First-principles data

## reaction Al(acac)* → Al* + acac* on Al/Cu-terminated θ-CuAl2(101), acac: acetylacetonate
rev-vdW-DF2 results
remark: DFT didn't follow the whole path
length of the breaking Al-O bond in the transition state: 2.24 Å
magnitude of the TS imaginary frequency with the slab atoms held fixed: 55 cm^-1
q$_{Bader}$(ads) at the TS: -0.49 e
ZPE difference between transition state and initial state: -0.01 eV